First-principles data

PBEsol run on CoBi2Te4, 2D slab finished: workfunction = 4.16 eV
PBE run on trigonal GaAl2As3 (#164) finished: enthalpy of formation = -0.15 eV atom⁻¹